Calculated properties

| crystal | system | method | remark | change in zero-point energy from the separated reactants to the product [eV] |
|---|---|---|---|---|
| Ge(110):H with one H per top Ge | etch step (*Ge)(*GeH)2GeBr + Br2(g) → (*Ge)(*GeH)GeBr2 + *GeHBr (Br2 breaking the Ge-Ge chain bond), 1.36 nm^2 surface supercell | r2SCAN+rVV10 | a ligand bridges two atoms, which the equation doesn't show; other bonds change too | 0.01 |